First-principles data

1. LaSbO4 [C2/c]: HSE06 volume 13.9 Å³ per atom
2. Cu2InSn [Pmc21]: HSEsol+SOC volume 17.4 Å³ per atom
3. TiSiNbGe3 [C2]: PET-OMat-S (machine-learned potential) volume 15.9 Å³ per atom
4. NbMo2 [I4/mmm]: SevenNet-l3i5 (machine-learned potential) volume 16.6 Å³ per atom
5. BaSrTe2 [R3m]: HSE06 volume 40.6 Å³ per atom
6. BaSrAu3 [Amm2]: r2SCAN volume 29.1 Å³ per atom
7. ordered Rb0.4Na0.6Br [C2/m]: HSE06 volume 33.4 Å³ per atom
8. Pd2Cu7AlSn2 [Imm2]: PBEsol volume 13.7 Å³ per atom
9. Sc6Te3S2 [C2]: r²SCAN+SOC volume 23.5 Å³ per atom
10. Ta4Ga2N [Pbam]: PBEsol volume 15.2 Å³ per atom
11. ordered Hf0.5Zr1.5Fe2Cu [P1]: PET-OMat-S (machine-learned potential) volume 15.6 Å³ per atom
12. ordered ScSe0.8S0.2 [I4/m]: PBEsol volume 19.2 Å³ per atom
13. FePt2 [I41/amd]: PBEsol volume 14.0 Å³ per atom
14. Ni2MoGe3 [Pmc21]: r2SCAN volume 14.0 Å³ per atom
15. Hf4SbAs2P [P-6m2]: PBEsol volume 19.8 Å³ per atom
16. Mn2Fe5 [P-1]: PET-OMat-S (machine-learned potential) volume 11.2 Å³ per atom